DFT results

Compound	Symmetry	Case	Theory	Remark	Result
amorphous HfO2 bearing 6.7 OH groups per square nanometer	-	surface Hf atom (bonded to 7 O, and to F of the adsorbate; 4.4 Å below the adsorbate-free surface's top heavy atom; one of 2 alike) beside reacted ClF3 (split into ClF (with no bond to the surface) and 2 × F (on Hf)), coverage 0.84 per nm²	HSE06 ΔSCF on r²SCAN+rVV10 geometries	its lab check passed, but had no case like this; one small patch, and a learned potential made the glass; its calibration, in a metal, may not carry over; other products may be lower; less sure for a transition metal in a compound	Hf 4f7/2 core-electron binding energy (CEBE) from the adsorbate-free substrate's vacuum level on a scale anchored to one measured line 20.63 eV
α-cristobalite SiO2(101) surface with a single-silanol density of 4.9 nm⁻²	-	reaction O-H* + SiMe2(NMe2)2 → O-SiMe(NMe2)2* + CH4 (first ligand exchange), 1.63 nm² cell	r²SCAN+rVV10	-	zero-point vibrational contribution to the activation energy out of the adsorbed precursor state -0.04 eV; difference in zero-point energy between the transition state and the separated reactants -0.05 eV; zero-point energy correction to the adsorption energy before reaction -0.01 eV; ZPE correction to the reaction energy, separated reactants → separated products -0.05 eV
low-density a-InGaZnO4 (ρ = 5.24 g/cm³)	-	O atom (bonded to 2 In, 1 Ga and 1 Zn; 2.87 Å from the defect) at an O vacancy holding two H (charge +2; as one H on metal and a hydroxyl; the missing O was bonded to 2 Ga and 1 Zn; nearest metals Ga at 1.9 Å, Ga at 1.9 Å, Zn at 2.6 Å, In at 3.6 Å and Ga at 3.8 Å)	r2SCAN meta-GGA	not checked against measurements; a learned potential made the glass; without the cell's charged background, about 0.2 eV higher per unit of positive charge; with the core hole its sign may differ	initial-state O 1s core-level binding energy shift relative to the O average in the defect-free film 0.23 eV; O 1s binding energy shift in the initial-state approximation, relative to the same atom without the defect 0.22 eV
bare (0001) face of ruthenium	-	trichloro(cyclopentadienyl)hafnium adsorbed on a full inhibitor layer of acetic acid (bound by AcOH → C2H3O2* + ½ H2; 7.6 per nm²), 1.57 nm² cell	optB88-vdW//r²SCAN+rVV10	not checked against measurements	molecular adsorption energy, E(surface + molecule) − E(surface) − E(molecule) -0.56 eV
LaCu4P3	P4/nmm	r2SCAN structure	LAK + Boltzmann transport with a constant relaxation time	the same calculation in r2SCAN missed its lab check on Hall coefficients for a constant mean free path; a component's sign depends on the scattering that is assumed	ordinary R_H at 295 K (H ∥ a, low-field limit, negative if electron-like) 9.38 ×10⁻¹⁰ m³/C; ordinary part of the weak-field Hall coefficient at 295 K for H//c (R_H < 0 if electron-like) -3.65 ×10⁻¹⁰ m³/C; ordinary R_H at 295 K (low-field limit, directional average, negative if electron-like) 5.04 ×10⁻¹⁰ m³/C